Computed values

PET-OMat-S (machine-learned potential) run on Cu1 Mo4 Nb1 Pt2 (P-4m2), neutral Mo antisite on the Nb site, 32-atom supercell, referenced to the pure elements finished: defect formation energy = 0.63 eV
r²SCAN+D3(BJ)-ATM run on Pd5 Rh1 (P4/mmm) finished: electronic density of states near the Fermi level (within about 0.2 eV) = 1.860 states/eV per atom
LDA run on chalcopyrite CuAlS2, substitutional Hg impurity at the Cu site, 10% Hg-doped finished: total magnetic moment per cell = 0.922 μB, maximum site-projected spin moment = 0.220 μB
r²SCAN run on Nb1 W8, (100)-oriented film, ~10 Å thick finished: theoretical band-gap energy = 0.00 eV
GGA-PBEsol run on Al5 Co1 Mn4(110) (P4/mmm), slab thickness = 5.8 Å finished: theoretical band-gap energy = 0.00 eV
MACE-MPA-0 (machine-learned potential) run on Ag1 Ga3 Pd1 Rh1 Y3 (P-6) finished: K0 = 82 GPa
HISS+SOC run on Hf1 Pt2 S6 (R-3), two-dimensional structure, layer count 1 finished: electron affinity = 4.30 eV
PBEsol+SOC run on Ni2 Pt1 Rh1(100) (I-4m2), slab thickness = 3.6 Å (remark: doubtful: it includes the strain energy of another functional's geometry) finished: γ_surf = 2.49 J m-2
r²SCAN run on Co5Ni2Al7 (C2/m), neutral Co-on-Ni antisite, 28-atom cell, from the pure elements finished: defect formation energy = 0.37 eV
r²SCAN run on 4H hexagonal Ag(11-20), slab thickness = 4.3 Å finished: workfunction = 4.26 eV; vs observed: Ag (Fm-3m): work function 4.7 eV (photoelectric)
r²SCAN run on As1 Ga1 In1 N1 (Pmc21), substitutional Si impurity at the N site, 1 of 8 replaced finished: lattice parameter a = 3.857 Å, b lattice parameter = 6.586 Å, c = 6.116 Å, doped-site bond distance d_avg, averaged over the 4 nearest neighbours = 2.452 Å, per-atom volume change ΔV/V0 = 3.999 %
r²SCAN run on Ag2CuPSe4 (I-4) finished: lattice parameter a = 5.937 Å, c = 10.59 Å
vdW-DF3-opt2 run on Ge3 Hf3 Ta2 (P63/mcm), neutral Ne interstitial defect, 32-atom supercell, referenced to the pure elements (remark: doubtful: it includes the strain energy of another functional's geometry) finished: defect formation energy = 3.84 eV
LDA run on Al6 Ga4 P5 Sb5 (P1), neutral missing P atom (site 1 of 5), 40 atoms/cell finished: theoretical highest occupied to lowest unoccupied eigenvalue gap = 0.000 eV
HISS run on In1 S1 Sb3 Te5 (Cm), two-dimensional structure, 2 layers thick finished: theoretical direct band gap = 0.920 eV
r²SCAN run on Sc3Co2In4 (P-6) finished: lattice parameter a = 7.699 Å, c = 3.353 Å